Computed values

With DFT (PBEsol), we obtain for a cluster of 5 antimony atoms on a silanized, (101)-oriented α-cristobalite SiO2 substrate with 2.4 trimethylsilyloxy and 2.4 OH groups per square nanometre (lowest form found, unreacted with the surface) (remark: the same calculation in r2SCAN+rVV10 missed its lab check; an atom lies within the surface; may include a change of the surface itself; includes the cost of raising sunken adatoms to the surface) an energy to detach one atom as an isolated adatom of 1.81 eV.